Computed values

NaHSe [P4mm] / N12 (remark: doubtful: it includes the strain energy of another functional's geometry) / energy relative to the P4/nmm structure 32.36 meV/atom